Within harmonic transition-state theory on rev-vdW-DF2, the reaction Al(N(CH3)2)2(Cp)* → Al(N(CH3)2)(Cp)* + N(CH3)2* on Al/Cu-terminated η2-CuAl(001) (axes b < c < a) (remark: this method missed its lab check on barriers) is found to have a log10 of the backward rate constant in s⁻¹ (300 °C, per site at unit coverages) of 8.5 and a log10 of the reaction probability per collision from the gas (300 °C) of 0.0. Within r²SCAN+rVV10, isolated In(ads) at step B (triangular microfacet) of Au(111) is found to have a distance to the nearest Au atom (at the step's foot) of 2.81 Å, a Bader charge (at the step's foot) of 0.66 e and a magnitude of its Hirshfeld spin moment (at the step's foot) of 0.00 μB. Within r²SCAN with half a core hole, an O atom (of a hydroxyl; neighbours Zn at 1.97 Å (which has 4 O), Zn at 1.98 Å (4 O), Zn at 2.46 Å (5 O); H at 0.971 Å; 0.97 Å from the defect) at interstitial H (charge +1; as a hydroxyl; nearest metals Zn at 2.3 Å, Zn at 2.3 Å, Zn at 2.5 Å, Zn at 2.6 Å and Zn at 2.6 Å) in non-crystalline Ga-Zn oxide of metal composition Ga:Zn = 1:5 (1 eV broadening, energy scale calibrated to ZnO's measured peak) (remark: such values missed their lab check; a learned potential made the glass) is found to have an onset of the O K-edge absorption (where the cross-section reaches 0.25 Mb) of 533.62 eV, a centroid of the O K-edge absorption (over 528 to 548 eV) of 540.13 eV and a peak energy of the O K-edge absorption (the only peak) of 538.8 eV. Within r²SCAN+rVV10, a parallel bilayer of WSi2N4 midway between AbBcBbA BcCaCcB and AbBcBbA CaAbAaC stacking (under a vertical pressure of 8 GPa, sites lettered from the bottom, anions in capitals) (remark: not checked against measurements) is found to have an energy (enthalpy) relative to AbBcBbA BcCaCcB stacking of 38.82 meV per unit cell and an interlayer spacing between the facing atomic planes of 2.669 Å. Within r2SCAN meta-GGA, N on O's site in HfZrO4 (space group Pc) (on the O site with 2 Hf + 2 Zr neighbours at a mean 2.19 Å, net spin 1 μB at charge 0 and 0 μB at charge -1, in a metastable form at charge 0) (remark: one charge is never the lowest (negative U); such energies were too low in their lab check) is found to have a vertical emission energy if radiative (electron capture at charge 0) of 2.45 eV. B2H6 on clean Ti(0001) (coverage 0.84 per nm², reacted: split into BH2 (on Ti), BH3 (on Ti) and H (on Ti), 3 B-H bonds opened) was studied in RPBE (remark: the same calculation in r2SCAN+rVV10 missed its lab check; the slab's magnetism is unchecked), where its reactive adsorption energy from the gas (negative if exothermic) equals -3.66 eV. the aqueous cleavage of the B-O bond of B(OH)2-OPO(OH)2 (a cluster model of borophosphosilicate glass) by H3PO4 (3 further explicit waters, etchant at 1 mol/L, associative path) was studied in PBE0-D3(BJ)/SMD//B3LYP-D4 (remark: this method missed its lab check), where its Gibbs energy of the reactant complex relative to the separated reactants (25 °C) equals -11.9 kJ/mol, its Gibbs energy of the first transition state relative to the separated reactants (B-O forms and 2 H transfers, 25 °C) equals 9.9 kJ/mol, its Gibbs energy of the first intermediate relative to the separated reactants (adduct, 25 °C) equals -19.0 kJ/mol, its Gibbs energy of the second transition state relative to the separated reactants (H transfer, 25 °C) equals -20.9 kJ/mol, its Gibbs energy of the second intermediate relative to the separated reactants (adduct, 25 °C) equals -17.9 kJ/mol and its Gibbs energy of the third transition state relative to the separated reactants (B-O breaks and H transfer, 25 °C) equals 5.8 kJ/mol. Within r²SCAN+rVV10, the reaction N-H* + As(NMe2)3 → N-As(NMe2)2* + HNMe2 (first ligand exchange) on β-Si3N4(0001) surface with 6.0 NH2/nm² and 6.0 NH/nm² (1.50 nm² cell) (remark: so low a frequency is only rough) is found to have a lower bound on the transition state's imaginary frequency of 185 cm-1. A surface O atom (bonded to Hf, and to C of the adsorbate; 0.5 Å above the adsorbate-free surface's top heavy atom) beside reacted CF2 (split into CF (on Hf and O) and F (on Hf)) on pristine (-111) facet of m-HfO2 (coverage 0.76 per nm²) was studied in r²SCAN ΔSCF on r²SCAN+rVV10 geometries (remark: its lab check passed, but had no case like this; other products may be lower), where its core-level O 1s binding energy (from the vacuum level of the adsorbate-free surface, calibrated to one measured line) equals 537.97 eV, its core-level O 1s binding-energy shift (relative to the substrate's own line) equals 2.49 eV, its initial-state part of the O 1s shift (relative to the substrate's own line) equals 1.41 eV and its final-state (screening) part of the O 1s shift (relative to the substrate's own line) equals 1.08 eV. Cu on Zn's site next to Ga on Zn's site in wurtzite ZnO (space group P63mc) (in its lowest form at each charge) was studied in HSEsol (remark: not checked against measurements), where its lowest principal value of the elastic dipole (positive if it expands the crystal) (charge +1, Fermi level at the valence band top) equals -1.5 eV, its middle principal value of the elastic dipole (positive if it expands the crystal) (charge +1, Fermi level at the valence band top) equals 1.1 eV and its highest principal value of the elastic dipole (positive if it expands the crystal) (charge +1, Fermi level at the valence band top) equals 2.8 eV. A surface W atom (bonded to 10 W, and to N of the adsorbate; 0.1 Å above the adsorbate-free surface's top heavy atom) beside intact adsorbed NEt3 on bare W(110) slab (coverage 0.88 per nm²) was studied in r²SCAN on r²SCAN+rVV10 geometries, where its Bader charge of W (ground state) equals 0.19 e and its Bader charge of W (with the core hole, counting its charge) equals -0.39 e. Within r2SCAN meta-GGA, 4H-SiC (P63mc) with Pb on 6.25% of the C sites (3.0×10²¹ cm⁻³) (periodic array of neutral dopants, site beside 4 Si (hexagonal), at the undoped r2SCAN lattice, site symmetry 3m, no spin-orbit coupling) (remark: not checked against measurements; the structure may be peculiar to so small a cell; another form is close in energy, and other methods may prefer it; the doped cell is a semimetal; the conduction band edge is ill-defined) is found to have a shift on doping of the lowest level into which the conduction band edge splits of -2.898 eV, a spectral weight of the lowest level into which the conduction band edge splits of 8 %, a shift on doping of the second-lowest level into which the conduction band edge splits of -0.233 eV, a spectral weight of the second-lowest level into which the conduction band edge splits of 15 %, a shift on doping of the third-lowest level into which the conduction band edge splits of 0.111 eV and a spectral weight of the third-lowest level into which the conduction band edge splits of 36 %.